First-principles data

crystal	case	functional	remark	nuclear quadrupole coupling constant C_Q of ¹⁷O [MHz]
InGaZnO4 (amorphous, low density, 5.24 g/cm³)	O atom (bonded to 1 Ga and 2 Zn at 1.88 to 2.01 Å), no defects, quench #2	LAK on r2SCAN geometries	such values missed their lab check; a learned potential made the glass	3.00